Computed values

We ran r²SCAN+rVV10 on the etch step *Al + *OH + HBr(g) → *Al-Br + H2O(g) (HBr turning OH into H2O; once the site has reacted with 1 HBr) on bare amorphous Al2O3 (at a site with one Al that starts bonded to O at 1.78, O at 1.78, O at 1.86, O at 1.89 and O at 1.90 Å, 1.11 nm² cell) (remark: one patch of a glass that a learned potential made) and found that its Al-Br distance at the transition state (a bond that the reaction forms) is 2.67 Å, its O-H distance at the transition state (a bond that the reaction forms) is 1.25 Å, its Br-H distance at the transition state (a bond that the reaction breaks) is 1.66 Å, its O-Al distance at the transition state (a bond that the reaction breaks, shorter of two) is 1.84 Å, its O-Al distance at the transition state (a bond that the reaction breaks, longer of two) is 2.22 Å and its lower bound on the transition state's imaginary frequency is 325 cm-1.